Computed values

crystal  space group  system  method  remark  result  lab value
In2ZnHfN4  Pm, #6  -  r2SCAN  doubtful: two programs disagree under PBEsol  formation energy -0.56 eV/atom  -
LaCu2Zn2  I4/mmm  +1% biaxial strain in the (110) plane  r2SCAN  -  density of states within about 0.2 eV of the Fermi level 0.636 states/eV per atom; energy relative to the unstrained cell 0.392 meV/atom; mean in-plane stress, positive in tension 0.341 GPa  -
VPt3  Pm-3m  +2% uniaxial strain along [111]  PBEsol  doubtful  mean Fermi velocity 2.480 10⁵ m/s  -
ordered In0.25Al0.75P0.75Sb0.25  P3m1, #156  -  rVV10  -  elastic constant C33 139.2 GPa; elastic constant C44 28.16 GPa; Poisson's ratio (Hill average) 0.268; Vickers hardness (empirical estimate) 5.330 GPa; longitudinal speed of sound in a polycrystal 5.668 km/s; transverse speed of sound in a polycrystal 3.191 km/s  -
GeSb2Se4  R-3m, #166  -  r2SCAN+rVV10  -  lattice constant a 4.008 Å; lattice constant c 38.77 Å; density 5.837 g/cm³; mean distance to the nearest neighbour 2.793 Å; shortest distance from Se to its first shell of neighbours 2.783 Å; longest distance from Se to its first shell of neighbours 2.996 Å  -
Au3BiS4  I-42m, #121  -  PBEsol  -  lowest optical phonon at the zone centre (negative if imaginary) 20.20 cm⁻¹  -
Na2YBiTe3Se  Pm  -  PBEsol  -  hole mass (harmonic mean over directions) 0.550 m_e; shear modulus (Hill average) 18.66 GPa; Young's modulus (Hill average) 46.89 GPa; highest zone-centre vibration of the computed cell 178.9 cm⁻¹; energy of mixing from Na2YBiSe4 and Na2YBiTe4 in the P2/m structure 3.912 meV/atom; Poisson's ratio (Hill average) 0.256  -
LiZrRhPb  F-43m, #216  -  BEEF-vdW  -  electron effective mass 2.33 m_e  -
Sc2GeSe  R-3m, #166  +1.12% shear deformation between [0001] and [1-100]  PBEsol  -  density of states within about 0.2 eV of the Fermi level 0.247 states/eV per atom; mean Fermi velocity 5.107 10⁵ m/s; energy relative to the unstrained cell 0.542 meV/atom; shear stress 0.773 GPa  -
Ga3VO7  R3m, #160  -1% (11-20) biaxial strain  HSE06  -  calculated band gap 4.99 eV  -
TaW2MoP4  P-6m2, #187  -  r2SCAN  -  resistivity at 300 K 18.1 μΩ cm  -
Fe5Ga  Cmmm, #65  -0.8% (001) biaxial strain  r2SCAN  -  longest distance from Ga to its first shell of neighbours 3.103 Å; strain normal to the (001) plane 1.204 %  -
FeGa2  Pmmm, #47  -  r2SCAN  -  volume 15.5 Å³/atom  -
AuGeP2  I-42d, #122  -  r2SCAN  -  volume 20.7 Å³/atom  -
LaMnCoP2  I-4m2, #119  -  MS-B86bl  -  calculated band gap 0.00 eV  -
WNbCu3Al3  P4mm, #99  -  r2SCAN+rVV10+SOC  -  density of states within about 0.2 eV of the Fermi level 0.590 states/eV per atom  -
YPdP  P63/mmc  -  r2SCAN  -  lowest optical phonon at the zone centre (negative if imaginary) 67.03 cm⁻¹  -
cubic cesium potassium antimonide  -  -2% (001) biaxial strain  PBEsol  -  volume 38.1 Å³/atom  -
ordered Zn0.25Cd0.75S0.25Se0.5Te0.25  Cm, #8  +3% strain along the [010] axis, no transverse cell relaxation  HSE06  -  calculated band gap 1.40 eV  -
HgAt2  P42/nmc, #137  -  r2SCAN+D4+SOC  -  volume 44.5 Å³/atom  -
TaMoCN  Imm2, #44  -  MACE-MPA-0 (machine-learned potential)  -  volume 10.6 Å³/atom  -
Nb10CoRh  C2/m, #12  -3% (100) biaxial strain  PBEsol  -  lowest optical phonon at the zone centre (negative if imaginary) 68.62 cm⁻¹  -
zirconium tungstate  P-3m1, #164  -  rVV10  doubtful: it relaxed to a cell whose proportions differ from the given one's by over 8%  elastic constant C44 -7.44 GPa  -
ordered Ti2Ta0.5Nb0.5Mo3  Cm, #8  -  rVV10  doubtful: it includes the strain energy of another functional's geometry  formation energy -0.10 eV/atom  -
GaAuBi2  R3m  -  r2SCAN  -  lattice constant a 4.413 Å; lattice constant c 22.84 Å; density 8.854 g/cm³; mean distance to the nearest neighbour 2.746 Å; shortest distance from Au to its first shell of neighbours 2.778 Å; longest distance from Au to its first shell of neighbours 2.786 Å  -
ordered GeS0.5Se1.5  Cm, #8  -  r2SCAN+D3(BJ)  -  lowest optical phonon at the zone centre (negative if imaginary) 55.38 cm⁻¹  -
CsMgAuSe2  Cmme  -  AM05  -  formation energy -0.94 eV/atom  -
RbMgAuSe2  Cmme, #67  fixed RbMgAuTe2 cell  PBEsol  -  mean electronic relative permittivity 4.661; long-wavelength refractive index (mean over directions) 2.159  -
strontium carbonate  R3m, #160  -  HSE06  -  bulk modulus 54 GPa  SrCO3 (strontianite (aragonite type), Pnma): bulk modulus = 59 GPa (single crystal, 298 K, adiabatic, from single-crystal stiffnesses, Brillouin spectroscopy)
ordered Ga0.6In0.4P0.8Sb0.2  Imm2, #44  -  HSE06  -  volume 24.0 Å³/atom  -
ordered Mg0.25Hg0.75S0.5Te0.5  R3m, #160  -1% (0001) biaxial strain  r2SCAN  -  lattice constant a 4.358 Å; lattice constant c 43.51 Å; density 6.582 g/cm³; mean distance to the nearest neighbour 2.636 Å; shortest distance from S to its first shell of neighbours 2.532 Å; longest distance from S to its first shell of neighbours 2.628 Å  -
MoCu3Al2  P4/mmm, #123  -  r2SCAN  -  formation energy -0.08 eV/atom  -